Simulation summary

Formula  Space group  Case  Method  Remark  Result
Al3Ir  P63/mmc  free-standing 0.63 nm diameter [0001] nanowire, 16 atoms per repeat, as Al12Ir4  r²SCAN  -  broken-bond fraction of the ideal bulk-truncated structure (bulk bonds ≤ 3.06 Å) 43 %; proportion of under-coordinated atoms in the unrelaxed, as-cut geometry 100 %
β-Si3N4(0001) with respective NH2 and NH surface densities of 6.0 and 6.0 nm⁻²  -  reaction N-H* + SnMe(NMe2)3 → N-SnMe(NMe2)2* + HNMe2 (first ligand exchange), 1.50 nm² cell  transition-state theory on rev-vdW-DF2//r2SCAN+rVV10  r2SCAN+rVV10 missed its lab check on barriers  lg(k/s⁻¹) for passage over the barrier from the adsorbed state at 100 °C 2.4; lg(k/s⁻¹) for passage over the barrier from the adsorbed state at 200 °C 4.4; lg(k/s⁻¹) for passage over the barrier from the adsorbed state at 300 °C 5.7; lg(k/s⁻¹) for passage over the barrier from the adsorbed state at 400 °C 6.6
3C-SiC  F-43m  vanadium (V, which isn't a vacancy) on Si's site, 3C polytype, charge 0, spin 1/2, about D2d symmetry, nucleus: V with 4 C at 1.96 Å, part of the defect and with the most spin  HSE06  not checked against measurements  quadrupole coupling constant e²qQ/h for ⁵¹V -7.43 MHz; EFG asymmetry parameter η 0.00
elementary step Ir(CH2CHCH2)3* + H* ⟶ Ir(CH2CHCH2)2* + CH3CHCH2* on H-precovered Ir(211) at 5.5 H per nm²  -  1.82 nm² cell  harmonic transition-state theory on optB88-vdW//rev-vdW-DF2  the same calculation in rev-vdW-DF2 missed its lab check on clean surfaces' barriers; only an estimate, as no saddle converged; may be too fast, as any rise to the separated fragments isn't counted  log10 of the site-normalized forward rate constant in s⁻¹ at unit coverages, 200 °C 0.9; log10 of the site-normalized forward rate constant in s⁻¹ at unit coverages, 300 °C 3.0; log10 of the site-normalized forward rate constant in s⁻¹ at unit coverages, 400 °C 4.4
post-reactive complex for Rh(CH3)3F3 + Al(CH3)3 → Rh(CH3)4F2 + Al(CH3)2F (ligand exchange, gas phase)  -  doublet  ωB97X-D3(BJ)  -  length of the extra fluorine-aluminum bond connecting the two reaction partners 1.78 Å; Mayer bond order of the additional F–Al bond between the two reactants 0.64; Hirshfeld partial charge summed over the first reactant's atoms -0.01 e; N_α − N_β on the first reactant fragment 0.96
RuO2  P42/mnm  rutile-type structure, in tension along [110], other stresses relaxed  r²SCAN  run without spin, though a magnetic state lies lower at the highest stress; past the first instability in r2SCAN  lowest vibrational frequency of a small supercell strained 5% in tension (rigid translations removed, imaginary shown as negative) -3.73 THz; lowest vibrational frequency of a small supercell strained 6.2% in tension (rigid translations removed, imaginary shown as negative) -6.43 THz; lowest vibrational frequency of a small supercell strained 8.8% in tension (rigid translations removed, imaginary shown as negative) -7.17 THz
InGaZnO4 quenched into the amorphous state at 270 K ps⁻¹  -  O atom (bonded to 2 Ga and 1 Zn; 2.48 Å from the defect) at an O vacancy with one H 2.1 Å away (charge -1; as H on metal; the missing O was bonded to 1 Ga and 3 Zn; the metals nearest to the vacant site are Ga at 1.7 Å, Zn at 1.8 Å, Zn at 2.0 Å, Zn at 2.6 Å and Zn at 2.7 Å)  r²SCAN  not checked against measurements; a learned potential made the glass; it may ionize in a larger cell; metals trap two of the electrons, and in HSE06 such forms are almost never as stable as charge +1; includes a lasting rearrangement of the glass; without the cell's charged background, about 0.2 eV higher per unit of positive charge; with the core hole its sign may differ  O 1s BE shift (initial state only) vs. mean O BE of the defect-free film -0.17 eV; initial-state ΔBE(O 1s) vs. the same atom without the defect 0.22 eV
monoclinic hafnium(IV) oxide  -  W replacing Hf adjacent to La replacing Hf, charge +2, spin 1/2, about C1 symmetry  DD-PBE0 on HSE06 geometries  -  total hafnium spin population -0.03 electrons; total lanthanum spin population 0.02 electrons; total oxygen spin population 1.01 electrons; total tungsten spin population 0.00 electrons